Simulation summary

compound	case	method	remark	result
beta-silicon nitride	Pt<sub>i</sub> center, charge +1, spin 1/2, about Ci symmetry, nucleus: Si with 4 N at 1.73 to 1.74 Å, 5.65 Å from the atom with the most spin, mean of 2 alike	HSE06	the isotropic part lacks core polarization	²⁹Si a<sub>iso</sub> -0.55 MHz; anisotropic ²⁹Si hyperfine constant b (A∥ = a + 2b) -0.18 MHz
regular Al–O bond near the interface between amorphous Al<sub>2</sub>O<sub>3</sub> and amorphous ZrO<sub>2</sub> on top of it	1.0 Å into the amorphous Al2O3 from interface 1, total charge 0, reaction: among the atoms of Al-O + HF, a step that breaks Zr-F, Zr-F, O-Al, O-H and Al-O and forms O-H, Al-F and Al-F	HSE06	one path at one site in one model; an end point may not be fully relaxed; not checked against measurements	relative energy of the initial state (zero: separated neutral site and HF gas molecule) -0.05 eV; energy change from the isolated neutral site and gaseous HF to the final state -0.28 eV